Calculated properties

monoclinic Ga₂O₃, Be replacing Ga complexed with Hf replacing Ga, most favourable atomic arrangement for each defect charge
functional: HSE06
remark: the supercell may bias an open shell's anisotropy; not checked against measurements
lowest principal elastic dipole moment at charge +1 and E_F = E_v (positive sign: defect expands the lattice): 0.0 eV
middle of the three eigenvalues of the elastic dipole P, charge state q = +1, Fermi level pinned at the VBM, P > 0 for expansion: 0.8 eV
largest eigenvalue of the defect force-dipole tensor at charge +1, with the Fermi level at the valence band edge (positive when the defect expands the lattice): 4.2 eV

Si vacancy with added 3 H near the interface of nitrided SiO2 on 4H-SiC(11-20), interface 1, depth 2.2 Å on the 4H-SiC side
functional: HSE06
remark: one site in one model; the defect moves or rebonds away from this site; its depth differs with its charge
net spin magnetic moment in charge state +3: 0.00 μB

attack of aqueous F⁻, accompanied by NH₄⁺, on SiGe (modeled by the SiH(GeH₃)(OH)-GeH₃ cluster) with rupture of the Si–Ge bond, 3 extra explicit H2O, [preassociated etchant] = 1 M, associative mechanism
functional: ωB97M-V/C-PCM//B3LYP-D4
remark: this method missed its lab check; the change with temperature is unreliable; ωB97M-V's barriers for Ge and SiGe are far above those from measured etch rates
log₁₀(k_TST/s⁻¹) per bond (80 °C, [preassociated etchant] = 1 M): 4.9

hydroxylated monoclinic HfO2(-111), with 2.3 terminal OH, 2.3 bridging OH and 2.3 H2O per nm², C atom (bonded to 2 H, O and C) of intact adsorbed EtOH, coverage 0.76 per nm²
functional: r2SCAN ΔSCF on r2SCAN+rVV10 geometries
remark: its lab check passed, but had no case like this
BE(C 1s) relative to E_vac of the surface prior to adsorption (single-line experimental calibration): 291.96 eV

sinoite (Si₂N₂O), Al replacing Si complexed with N on the O site, most favourable atomic arrangement for each defect charge
functional: HSE06
remark: the pair may not be bound; not checked against measurements
acceptor ionization energy (0/−1): 1.47 eV
dε(0/-1)/dP, referenced to the VBM: 5 meV/GPa
d(E_C − E_T)/dp, 0/-1 level: 53 meV/GPa

initially bare W(110), then modified (added H: 21.2 per nm²), recoil ejection of WH from the surface, kick along the outward normal to the group WH as a whole with ligands that it shared with its neighbours, which has 10 W-W, 3 W-H and 1 H-W bonds to the surface and whose W lies 1.21 Å below the highest atom, 0.85 nm² cell at 0 K
functional: r2SCAN
remark: this method missed its lab check on differences between elements' cohesive energies
unrelaxed removal energy of neutral WH (all atoms fixed): 11.44 eV

diffusion of the pair of substitutional Al and a vacancy on Ni sites along the (011) twin boundary in MnP-type NiSi
functional: RPBE
remark: not checked against measurements; a path might leave an antisite behind
migration energy along [100]: 1.91 eV
migration energy along [01-1]: 1.94 eV
lowest activation energy for migration along the boundary minus that in the bulk: -0.05 eV
migration barrier in the easiest direction minus the bulk's, plus the segregation energy: -0.67 eV

solid Cr(C13H14)(CO)3 (C13H14 has SMILES C=CCC1C(C)=Cc2ccccc21), 4 formula units per primitive cell of the P21/c molecular crystal
functional: PBE0-D4//rev-vdW-DF2
remark: the same calculation in rev-vdW-DF2 missed its lab check on differences between like compounds
static sublimation energy without vibrational contributions: 121.3 kJ mol⁻¹
ΔH_subl at 298 K (est., static energy less 2RT): 116.3 kJ mol⁻¹
dispersion component (D4) of the static energy of sublimation: 110.6 kJ mol⁻¹

Si(111) surface with each outermost Si atom capped by one Cl atom, surface Si atom (bonded to 3 Si, and to C of the adsorbate; 2.0 Å below the adsorbate-free surface's top heavy atom) beside reacted AlMe2(OiPr) (split into C4H10AlClO (with Cl from the slab, with no bond to the surface) and CH3 (on Si)), surface concentration Γ = 0.87 nm⁻²
functional: r2SCAN+rVV10
remark: other products may be lower
d_min(Si–Si): 2.35 Å
longest Si–Si bond length: 2.36 Å
r(Si_surf–C_ads): 1.88 Å

gas-phase addition MoO₂(pentane-2,4-dionato)2 + CH₃OH → MoO(CH₃O)(pentane-2,4-dionato)2(OH), acac: acetylacetonate
functional: ωB97M-V//ωB97X-D3(BJ)
Eckart tunneling coefficient of the highest-lying transition state at 100 °C: 3.8
Eckart tunneling coefficient of the highest-lying transition state at 200 °C: 2.1
Eckart tunneling coefficient of the highest-lying transition state at 300 °C: 1.7
Eckart tunneling coefficient of the highest-lying transition state at 400 °C: 1.4

MgF2(110), ligand transfer F* + BCl3 → Cl* + BFCl2, which hands Cl to a top Mg atom (originally bonded to 5 F; already with 1 Cl in place of as many F), 1.58 nm² cell
functional: RPBE//r2SCAN+rVV10
remark: r2SCAN+rVV10 missed its lab check on barriers; a lower path may exist
ΔE‡ relative to the adsorbed state: 0.83 eV
energy of the transition state relative to the isolated reactants: 1.04 eV
E_a,rev (from the adsorbed products): 0.25 eV

amorphous Ga-Zn oxide (Ga:Zn = 1:1), O atom (bonded to 3 Ga; 3.28 Å from the defect) at an O vacancy (charge 0; the missing O was bonded to 1 Ga and 2 Zn; nearest metals Zn at 1.4 Å, Ga at 1.7 Å, Zn at 1.9 Å, Ga at 3.1 Å and Ga at 3.4 Å)
functional: r2SCAN
remark: such values missed their lab check; a learned potential made the glass
¹⁷O quadrupolar coupling constant C_Q: 5.85 MHz
EFG tensor asymmetry: 0.27

β-Si₃N₄(0001) functionalized with NH₂ at 6.0/nm² and NH at 6.0/nm², band of the N-H stretch of weakly hydrogen-bonded NH2 bonded to Si (one mode per cell) at the reacting site after the step N-H* + HfI4 → N-HfI3* + HI, simulation cell of 1.5 nm²
functional: r2SCAN+rVV10
remark: such values missed their lab check in r2SCAN+rVV10; the product may have lower forms
vibrational frequency in the harmonic approximation: 3431 1/cm
harmonic frequency with H replaced by D: 2490 1/cm

clean Mo(110), band of the skeletal bend at C bonded to two C, Mo and N (mixed with the Mo-C stretch of C bonded to two C, Mo and N; the highest in wavenumber of 3 such; one mode per cell) at the reacting site after the step aniline → NHPh* + H* (aniline dissociates at a bond to H), simulation cell of 1.1 nm²
functional: r2SCAN+rVV10
remark: not checked against measurements; the product may have lower forms
IR intensity per cell with the field normal to the surface: 0.1 km/mol

hydroxylated wurtzite ZnO(10-10), with 3.0 terminal OH, 3.0 bridging OH and 3.0 H₂O per nm² of surface, O atom (in C2H3O2; bonded to C; accepting 2 H bonds from O) of reacted acetic acid (split into C2H3O2 (on Zn) and H (on O)), surface concentration Γ = 0.75 nm⁻²
functional: HSE06 ΔSCF on r2SCAN+rVV10 geometries
remark: other products may be lower
BE(O 1s) relative to E_vac of the surface prior to adsorption (single-line experimental calibration): 536.46 eV
XPS chemical shift of O 1s from the substrate component: 1.51 eV

amorphous In-Ga-Zn oxide (In:Ga:Zn = 1:4:1), Ga atom (bonded to 5 O; 3.34 Å from the defect) at an O vacancy holding one H (charge -1; as H on metal; the missing O was bonded to 1 In and 2 Ga; nearest metals In at 1.8 Å, Ga at 1.8 Å, Ga at 2.4 Å, Ga at 3.2 Å and Ga at 3.3 Å)
functional: r2SCAN
remark: not checked against measurements; a learned potential made the glass; metals trap two of the electrons, and in HSE06 such forms are almost never as stable as charge +1; without the cell's charged background, about 0.2 eV higher per unit of positive charge; with the core hole its sign may differ
initial-state Ga 1s core-level shift (CLS) from the mean Ga binding energy in the defect-free film: -0.48 eV
defect-induced initial-state shift in the Ga 1s binding energy of the same atom: -0.01 eV

NbBr₅ adsorbed on Si-terminated NbSi₂(10-12) precovered with 9.8 H per nm², A = 1.53 nm²
functional: r2SCAN+rVV10//rev-vdW-DF2
remark: the same calculation in rev-vdW-DF2 missed its lab check on clean surfaces; the surface itself rearranges; the layer rearranges into a higher form than its reference, and a lower one may exist; it may split as it lands; an adsorbed state may be short-lived
change in E_ads with respect to the pristine surface (positive = less strongly bound): 1.47 eV

amorphous multicomponent oxide with In, Ga and Zn cations in a mole ratio of 1:1:2, O atom (bonded to 2 In, 1 Ga and 1 Zn; 3.97 Å from the defect) at interstitial H (charge +1; as a hydroxyl; nearest metals Zn at 2.3 Å, Zn at 2.4 Å, Ga at 2.8 Å, Zn at 3.1 Å and Ga at 3.2 Å)
functional: r2SCAN
remark: not checked against measurements; a learned potential made the glass; without the cell's charged background, about 0.2 eV higher per unit of positive charge; with the core hole its sign may differ
initial-state O 1s core-level shift (CLS) from the mean O binding energy in the defect-free film: 0.94 eV
defect-induced initial-state shift in the O 1s binding energy of the same atom: 0.06 eV

gaseous ScEt3, name: triethylscandium
functional: binary-encounter-Bethe (BEB) theory on Hartree-Fock orbitals with an ωB97M-V threshold
remark: not checked against measurements
total ionisation cross section σ_ion for 50 eV electrons: 20.6 Å²
total ionisation cross section σ_ion for 70 eV electrons: 21.5 Å²
total ionisation cross section σ_ion for 100 eV electrons: 20.8 Å²
total ionisation cross section σ_ion for 200 eV electrons: 16.2 Å²
total ionisation cross section σ_ion for 500 eV electrons: 9.43 Å²
total ionisation cross section σ_ion for 1000 eV electrons: 5.69 Å²

amorphous multicomponent oxide with In, Ga and Zn cations in a mole ratio of 1:1:4, Zn atom (bonded to 4 O at 1.90 to 2.09 Å), undefected host, quenched structure no. 5
functional: r2SCAN
remark: such values missed their lab check; a learned potential made the glass
⁶⁷Zn NQCC (C_Q): 41.9 MHz
EFG tensor asymmetry: 0.15

cobalt at a Σ3 (112)[1-10] symmetrical tilt grain boundary in face-centered cubic rhodium, Rh-site substitution, solute areal density 1.41 nm⁻²
functional: r2SCAN + Landauer transport
remark: this method missed its lab check on pure metals' clean boundaries; what a magnetic solute adds depends strongly on the functional; may not be converged
spin-up specific resistance: 0.781 fΩ m²
spin-down channel area-specific resistance: 0.812 fΩ m²

α-cristobalite SiO2(101) with 4.9 single silanols per nm², band of the symmetric C-H stretch of CH3 bonded to Al (2 modes per cell) at the reacting site after the step O-SiMe3* + AlMe3 → O-AlMe2* + SiMe4 (earlier: SiMe3(NMe2) binds at O-H and loses NMe2 as HNMe2), 1.6 nm² cell
functional: rev-vdW-DF2
remark: not checked against measurements; the product may have lower forms
IR intensity per cell with the field normal to the surface: 0.4 km/mol

first transition state in the aqueous cleavage of the Mo-N bond of MoO2(OH)-NHMoO2OH (a cluster model of the oxidised surface of a nitride of Mo) by HF with H3O⁺, 3 further explicit waters, etchant at 1 mol/L, its parts already together, a path on which the metal first binds the new group; at this point: Mo-F forms and H transfer
functional: ωB97M-V/SMD//B3LYP-D4
Mo–N(leaving group) Wiberg bond index: 0.55
IAO partial charge of the central Mo: 1.89 e
IAO charge on the leaving N: -0.94 e
Wiberg bond index (WBI) for the incipient Mo–F bond: 0.05

rutile cell of 16 TiO₂ formula units with substitution of 1 B for Ti and 1 F for O, space group P1, lowest-energy configuration sampled, fully relaxed at zero pressure, a ≤ b in the parent rutile frame
functional: PBEsol
remark: not checked against measurements; the rutile cell can't hold a distortion that may lower it
unit cell parameter a: 4.587 Å
length of lattice vector b: 4.629 Å
unit-cell edge length c: 2.926 Å
cell volume per formula unit: 31.07 Å^3
maximum lattice angle deviation from 90°: 0.3 degrees